With r2SCAN on HSE06 geometries, we obtain for the O–Al complex (O_N–Al_B) in h-BN (#194) (at the measured lattice, charge 0, spin 1/2, about Cs symmetry, nucleus: B with 3 N at 1.47 to 1.51 Å, with the most spin) a quadrupole coupling eQVzz/h of ¹¹B of 1.70 MHz and a net spin on the atom (in its Voronoi cell) of 0.290 electrons.